PBE predicts that Cr1 Mn3 O6 [R3] has an E_form of -1.65 eV atom⁻¹.
optB88-vdW gives Se1 Sn3 Te2 [C2/m] (remark: doubtful: it includes the strain energy of another functional's geometry) an E_form of -0.35 eV atom⁻¹.
SevenNet-l3i5 (machine-learned potential) predicts that Pd1 Pt1 Si1 [Pm] has an E_form of -0.67 eV atom⁻¹.
PET-MAD-S 1.6 (machine-learned potential) predicts that Al2 As1 Ga1 In1 P3 [Amm2] (Amm2-ordered, unlike-pair fraction 50%) has an E_form of -0.55 eV atom⁻¹.